| Compound | Symmetry | Case | Method | Remark | ΔEf [eV] |
|---|---|---|---|---|---|
| trigonal Ta2WVS8 | P3m1 | neutral vacancy on the S sublattice (site 5 of 8), supercell size: 36 atoms, reference: pure elements | DFT (LDA) | doubtful: it includes the strain energy of another functional's geometry | 1.41 |
| K2GeF6 | P-3m1 | neutral O interstitial, 27-atom cell, from the pure elements | DFT-PBEsol | - | 2.58 |